compound	case	functional	remark	surface-normal component of the infrared intensity per cell [km/mol]
clean Rh(111) surface	band of the antisymmetric deformation of CH3 bonded to N (the lower in wavenumber of 2 such; 2 modes per cell) at the reacting site after the step SiMe3(NMe2) → SiMe3* + NMe2*, 1.0 nm² supercell	rev-vdW-DF2	not checked against measurements; the product may have lower forms	0.4